Simulation summary

## Y2InCu3O6 (space group C2/m)
PBEsol+U results
remark: doubtful: it includes the strain energy of another functional's geometry
energy relative to the composition-weighted average of YCuO2 and InCuO2 in their R-3m forms: 24.42 meV per atom